First-principles data

Ni<sub>3</sub>Al<sub>4</sub> [C2/m, #12] was studied in AM05 (remark: doubtful: it includes the strain energy of another functional's geometry), where its formation energy equals -0.33 eV per atom.
Within DFT-PBEsol, the (001) facet of B1 columbium carbide (11.1 Å film) is found to have a density of states within about 0.2 eV of the Fermi level of 0.357 states/eV per atom.
Within CHGNet 0.3.0+D3(BJ) (machine-learned potential), In7Sb7S7P2Te12 [P1] (middle pair) (remark: doubtful: the cells may differ in a second way, such as a distortion that only some of them made, so their differences needn't come from the stated change) is found to have an interaction energy of the pair (negative for attraction) of 0.176 eV.
Within r2SCAN+D3(BJ), Hg3Bi2S2Cl8 [C2/m] is found to have a bulk modulus of 31 GPa.